{"formula": "hydroxylated (-111) surface of monoclinic HfO2 with 2.3 terminal and 2.3 bridging OH groups per nm²", "case": "F atom (in CHF; bonded to C) of reacted CF2 (split into CHF (with H from the slab, on O) and F (on Hf)), θ = 0.76 nm⁻²", "xc": "PBEsol ΔSCF on r2SCAN+rVV10 geometries", "remark": "not checked against measurements; other products may be lower; less sure, as electrons probably drifted into a level that the hole pulls down", "F 1s binding energy minus that of F bonded to C in gaseous CF2 [eV]": -2.01}
{"formula": "Al3Ti", "sg": "I4/mmm", "case": "0.2 at.% excess Ti, D022 structure", "xc": "r2SCAN + transition-state theory with r2SCAN vibrations", "remark": "this method missed its lab check on diffusion in compounds; uses lower magnetic states in which it wasn't relaxed; a lower path may exist", "activation energy for net-transport (non-tracer) diffusion of whole formula units along the c axis at 300 °C [eV]": 3.67, "lg(D_∥c/(cm²/s)) for net, non-tracer transport of complete formula units, T = 100 °C": -51.3, "lg(D_∥c/(cm²/s)) for net, non-tracer transport of complete formula units, T = 300 °C": -34.0, "lg(D_∥c/(cm²/s)) for net, non-tracer transport of complete formula units, T = 400 °C": -29.2, "pre-exponential factor of the net-transport (non-tracer) diffusion coefficient of whole formula units along the c axis [cm²/s]": 0.02, "ΔV* of the net-transport diffusivity of whole formula units (not tracer), along c [atomic volumes]": 1.07}
{"formula": "β-Si3N4(0001) with 6.0 NH2 and 6.0 NH per nm²", "case": "band of the wag of NH2 bonded to Hf and Si (the higher in wavenumber of 2 such; one mode per cell) at the reacting site after the step N-H* + Hf(OMe)4 → N-Hf(OMe)3* + MeOH, 1.5 nm² cell", "xc": "DFT-PBEsol", "remark": "not checked against measurements; the product may have lower forms", "infrared intensity I_⊥ (per cell, field perpendicular to the surface plane) [km/mol]": 60}
{"formula": "non-crystalline In–Ga–Zn oxide with [In]:[Ga]:[Zn] = 3:2:1", "case": "O atom (neighbours Ga at 1.92 Å (which has 3 O), In at 2.13 Å (6 O), In at 2.16 Å (5 O); 3.0 Å from the defect) at an O vacancy (charge 0; the missing O was bonded to 3 In and 1 Ga; nearest metals Ga at 1.4 Å, In at 1.8 Å, In at 2.3 Å, In at 2.9 Å and Ga at 3.7 Å)", "xc": "HSE06 ΔSCF on r2SCAN geometries", "remark": "not checked against measurements; a learned potential made the glass; the structure isn't a minimum in HSE06", "E_B(O 1s) − ⟨E_B(O 1s, defect-free film)⟩ [eV]": -0.20}
{"formula": "bare (100)-oriented silicon surface with asymmetric dimers in a primitive (2×2) pattern", "case": "surface Si atom (bonded to 3 Si, and to O of the adsorbate; 0.3 Å below the adsorbate-free surface's top heavy atom; one of 2 alike) beside reacted acetylacetone (enol) (split into C5H7O (on Si) and OH (on Si)), θ = 0.85 nm⁻²", "xc": "r2SCAN ΔSCF on r2SCAN+rVV10 geometries", "remark": "other products may be lower", "Si 2p3/2 core ionization energy (relative to the vacuum level of the surface with no adsorbate, calibrated using one experimental peak) [eV]": 105.07, "Si 2p3/2 binding energy shift relative to the substrate peak [eV]": 0.82, "initial-state contribution to the Si 2p3/2 core-level shift relative to the substrate peak [eV]": 0.54, "final-state term of ΔE_B(Si 2p3/2) relative to the substrate peak [eV]": 0.28}
{"formula": "cubic Cu", "sg": "#225", "case": "La replacing Cu at the peak of the γ-surface path for a 1/6[11-2] displacement on (111)", "xc": "DFT-r2SCAN", "Bader charge on La at the site closest to the fault plane [e]": 1.12, "shortest interatomic distance from La at the site adjacent to the fault plane (closest site) [Å]": 2.661, "Q_Bader(La), far from the fault [e]": 1.09, "distance between La and its closest neighboring atom, far from the fault [Å]": 2.685, "relaxation volume at a bulk-like site far from the fault plane [Å3]": 22.4}
{"formula": "HN(CH3)2* dissociation to CH3NHCH2* + H* at the (10-11) surface of ruthenium", "xc": "RPBE//rev-vdW-DF2", "intrinsic activation energy of the surface step, from the adsorbed reactant [eV]": 0.68, "transition-state energy referenced to the vapour-phase reactant [eV]": 0.08}
{"formula": "aqueous conversion of [NbO(O2)2(OH)]²⁻ (roughly pentagonal pyramidal, singlet, ligand bound by 4 O) to [Nb(O2)2(OH)3]²⁻ (pentagonal bipyramidal, singlet, ligand bound by 4 O)", "case": "balanced by liquid water; ligand, in any protonation state: peroxide", "xc": "PBE0-D3(BJ)/SMD//B3LYP-D4 with no outer waters", "remark": "not checked against measurements", "standard Gibbs energy difference (products − reactants) at 25 °C [kJ mol⁻¹]": 30.5}
{"formula": "clean Mo(110) surface", "case": "surface Mo atom (bonded to 2 H and 10 Mo, and to P of the adsorbate; 0.1 Å above the adsorbate-free surface's top heavy atom) beside intact adsorbed PH3, θ = 0.89 nm⁻²", "xc": "PBEsol ΔSCF on r2SCAN+rVV10 geometries", "remark": "its lab check passed, but had no case like this; at best metastable, as a reacted form is lower", "Mo 3d5/2 core-level binding energy (CLBE, Fermi-level reference, aligned to one measured peak) [eV]": 227.70, "Mo 3d5/2 binding energy shift relative to the substrate peak [eV]": -0.19}
{"formula": "elementary step CH3* → CH2* + H* at the N/Ti-terminated (100) surface of TiN", "xc": "optB88-vdW//rev-vdW-DF2", "remark": "the same calculation in rev-vdW-DF2 missed its lab check; a much lower path may exist", "intrinsic activation energy of the surface step, from the adsorbed reactant [eV]": 2.18}
{"formula": "an isolated pair of neutral Be and K atoms", "case": "lowest electronic state found, relative to the separate atoms", "xc": "scalar-relativistic LDA", "remark": "not checked against measurements", "pair potential V(r) at r = 0.7 Å [eV]": 100.3, "pair potential V(r) at r = 0.8 Å [eV]": 66.85, "pair potential V(r) at r = 0.9 Å [eV]": 44.07, "pair potential V(r) at r = 1 Å [eV]": 29.09, "pair potential V(r) at r = 1.1 Å [eV]": 19.52, "pair potential V(r) at r = 1.2 Å [eV]": 13.48}
{"formula": "gaseous NHtBu", "case": "name: tert-butylaminyl radical", "xc": "ωB97M-V//ωB97X-D3(BJ)", "adiabatic electron affinity [eV]": 0.74}
{"formula": "4H-SiC(0001), with one OH on each top Si atom", "case": "ordered monolayer of the silanetriol C12H28O3Si (O-H* + R-Si(OH)3 → O-Si(OH)2R* + H2O, R = dodecyl), molecules packed at 4.07 per nm², 1 to a cell", "xc": "BEEF-vdW on rev-vdW-DF2 geometries", "remark": "not checked against measurements; on the hexagonally stacked one of this polytype's two terraces; the silanes aren't cross-linked", "grafting energy per molecule from the vapour onto the ungrafted surface (favourable when negative) [eV]": -0.71}
{"formula": "isolated system of one neutral beryllium atom and one neutral carbon atom", "case": "lowest state found, E(AB) − E(A) − E(B)", "xc": "scalar-relativistic MP2", "remark": "not checked against measurements", "pair potential V(r) at r = 0.6 Å [eV]": 48.17, "pair potential V(r) at r = 0.7 Å [eV]": 31.49, "pair potential V(r) at r = 0.8 Å [eV]": 20.52, "pair potential V(r) at r = 0.9 Å [eV]": 12.84, "pair potential V(r) at r = 1 Å [eV]": 7.676, "pair potential V(r) at r = 1.1 Å [eV]": 3.939}
{"formula": "a-InGaO (In:Ga = 1:5)", "case": "In atom (bonded to 5 O at 2.07 to 2.37 Å), defect-free quenched configuration #1", "xc": "LAK on r2SCAN geometries", "remark": "such values missed their lab check, which had only other elements; a learned potential made the glass", "¹¹⁵In NMR quadrupolar coupling parameter C_Q [MHz]": 389}
{"formula": "an isolated pair of neutral S and Ni atoms", "case": "lowest electronic state found, head-on collision, by centre-of-mass energy", "xc": "scalar-relativistic PBE0", "remark": "not checked against measurements", "r_min(E = 1 eV) [Å]": 1.503, "r_min(E = 3 eV) [Å]": 1.442, "r_min(E = 10 eV) [Å]": 1.305, "r_min(E = 30 eV) [Å]": 1.115, "r_min(E = 100 eV) [Å]": 0.877, "r_min(E = 300 eV) [Å]": 0.684}
{"formula": "the gas-phase reaction SbH2(SiMe3) → SbH2 + SiMe3", "xc": "a collision-limit estimate on r2SCAN-D4//PBE0-D3(BJ)", "remark": "not checked against measurements", "upper limit of log10 k∞ (k∞ in s⁻¹) at 200 °C": -8.4, "upper limit of log10 k∞ (k∞ in s⁻¹) at 300 °C": -3.8, "upper limit of log10 k∞ (k∞ in s⁻¹) at 400 °C": -0.7}
{"formula": "the gas-phase oxidative addition IrCp(CO) + H2 → IrH2Cp(CO)", "xc": "PBE0-D3(BJ)//ωB97X-D3(BJ)", "remark": "the same calculation in ωB97M-V missed its lab check on activation energies; strong spin-orbit coupling is left out", "enthalpy barrier at 298 K with respect to the free reactants on the triplet potential energy surface [kJ mol⁻¹]": 39.9}
{"formula": "Mo2C", "sg": "Pbcn", "case": "Al on Mo's site", "xc": "optB86b-vdW on r2SCAN geometries", "remark": "not checked against measurements", "E_sol(Al), μ_Al = E_bulk(Al), μ_Mo = E_bulk(Mo) [eV]": 0.47}
{"formula": "gaseous MgEt(NH2)", "case": "name: amido(ethyl)magnesium", "xc": "binary-encounter-Bethe (BEB) theory on Hartree-Fock orbitals with an ωB97M-V threshold", "remark": "not checked against measurements", "electron-impact total ionization cross section (TICS) at 10 eV [Å²]": 0.369, "electron-impact total ionization cross section (TICS) at 12 eV [Å²]": 1.08, "electron-impact total ionization cross section (TICS) at 15 eV [Å²]": 2.41, "electron-impact total ionization cross section (TICS) at 20 eV [Å²]": 5.11, "electron-impact total ionization cross section (TICS) at 30 eV [Å²]": 8.61, "electron-impact total ionization cross section (TICS) at 50 eV [Å²]": 11.2}
{"formula": "ring ligand loss from adsorbed Mo(cyclo[CCHCHCHCHCH]) to give Mo* and cyclo[CCHCHCHCHCH]* on the Si termination of Mo3Si(110)", "xc": "RPBE//rev-vdW-DF2", "remark": "this method puts whole depositions too far uphill", "reaction energy relative to isolated adsorbed species, without coadsorbate interactions [eV]": 1.49}
{"formula": "a 5-layer stack of WS2 in AbA BcB AbA BaB CbC stacking", "case": "sites lettered from the bottom, anions in capitals", "xc": "rev-vdW-DF2 with spin-orbit coupling", "remark": "not checked against measurements", "calculated band gap [eV]": 1.0}
{"formula": "gaseous ZnFBr", "case": "name: bromofluorozinc", "xc": "r2SCAN-D4//ωB97X-D3(BJ)", "remark": "this method's mean absolute error is over its lab check's limit", "vertical IP [eV]": 11.09}
{"formula": "(2×1)-reconstructed Ge(100) surface with each dimer atom capped by a single H", "case": "etch step (*Ge)GeF3 + HF(g) + HF(g) → *GeH + GeF4(g) + HF(g) (HF breaking the last Ge-Ge back bond, with a second HF as the proton's relay; once the site has reacted with 2 HF), 1.28 nm² surface cell", "xc": "r2SCAN+rVV10", "remark": "not checked against measurements; may include the relief of strain in an etched pit; other bonds change too", "reaction energy from separated reactants to separated products [eV]": 1.62}
{"formula": "surface reaction CHCHCCHO(ads) + O(ads) → CHCHCCO(ads) + OH(ads) on Ir(111)", "xc": "RPBE//rev-vdW-DF2", "remark": "not checked against measurements", "reaction energy relative to isolated adsorbed species, without coadsorbate interactions [eV]": -0.03}
{"formula": "initially bare α-quartz SiO2(0001), closed by siloxane bridges, after adsorbing 1.4 HBr per nm²", "case": "reaction HBr(g) → HBr(surface, split or whole), 1.44 nm² cell", "xc": "r2SCAN+rVV10", "remark": "not checked against measurements; a rebuilt layer, which a real surface needn't reach", "avg. reaction energy, zero to current coverage [eV]": -0.76, "mean reaction energy between 0.7 nm⁻² and this coverage [eV]": -0.76}
{"formula": "gaseous PH2Me⁺", "case": "doublet, cation of: methylphosphine", "xc": "ωB97X-D3(BJ)", "Hirshfeld charge on P [e]": 0.55, "Hirshfeld partial charge of each terminal H ligand at the P center [e]": 0.10, "Hirshfeld fragment charge of the CH3 ligand [e]": 0.25, "Hirshfeld N_α − N_β for the P atom": 0.81, "Hirshfeld spin population of each monatomic H ligand on the central P": 0.04, "Hirshfeld spin population on CH₃": 0.11}
{"formula": "cubic InAs", "sg": "#216", "case": "antimony on an indium site at an antiphase domain boundary lying on (110), after in-plane rigid-body translation from the ideal configuration, in the 0 charge state", "xc": "DFT-r2SCAN", "Bader charge on Sb at the site closest to the fault plane [e]": 0.32, "shortest interatomic distance from Sb at the site adjacent to the fault plane (closest site) [Å]": 2.681, "Q_Bader(Sb), far from the fault [e]": 0.60, "distance between Sb and its closest neighboring atom, far from the fault [Å]": 2.77, "relaxation volume at a bulk-like site far from the fault plane [Å3]": 12.7}
{"formula": "gaseous LuBr", "case": "name: lutetium monobromide", "xc": "ωB97X-D3(BJ)", "Hirshfeld charge on Lu [e]": 0.29, "Hirshfeld charge on Br [e]": -0.29}
{"formula": "isolated system of one neutral calcium atom and one neutral yttrium atom", "case": "head-on approach along the lowest potential curve found, at the stated c.m. energy", "xc": "scalar-relativistic PBE0", "remark": "not checked against measurements", "r_min(E = 1000 eV) [Å]": 0.560, "r_min(E = 3000 eV) [Å]": 0.384}
{"formula": "amorphous In-Ga-Zn oxide (In:Ga:Zn = 1:4:1)", "case": "O atom (bonded to 4 Ga; 3.21 Å from the defect) at an O vacancy holding one H (charge -1; as H on metal; the missing O was bonded to 3 Ga; nearest metals Ga at 1.8 Å, Ga at 2.0 Å, Ga at 2.3 Å, In at 2.8 Å and Ga at 2.9 Å)", "xc": "LAK on r2SCAN geometries", "remark": "such values missed their lab check; a learned potential made the glass; metals trap two of the electrons, and in HSE06 such forms are almost never as stable as charge +1; includes a lasting rearrangement of the glass", "nuclear quadrupole coupling constant C_Q of ¹⁷O [MHz]": -2.42}
{"formula": "Sc3OsC4", "sg": "Immm", "case": "r2SCAN structure, axes a < b < c", "xc": "DFT-HSE06", "resistivity–mean free path product for transport along a, constant-λ approximation [×10⁻¹⁶ Ω m²]": 28.9, "b-axis ρ₀λ figure of merit in the constant-mean-free-path approximation [×10⁻¹⁶ Ω m²]": 8.99, "product of bulk resistivity and electron mean free path for current along c, with constant mean free path [×10⁻¹⁶ Ω m²]": 108, "resistivity times electron mean free path (same λ for all states, from the directional mean of the conductivity) [×10⁻¹⁶ Ω m²]": 19.3}